Calculated properties

- Sc3CoAg2 (Cmmm): r²SCAN max. atomic-sphere spin moment m_s 1.53 μ_B
- Cs2Li2PuO4 (C2/m): r2SCAN+U max. atomic-sphere spin moment m_s 3.57 μ_B
- Ti5Mn4Pt (P4/mmm, #123): r²SCAN max. atomic-sphere spin moment m_s 2.22 μ_B
- Ba2La2MnW2O12 (R-3m): r2SCAN+U max. atomic-sphere spin moment m_s 4.10 μ_B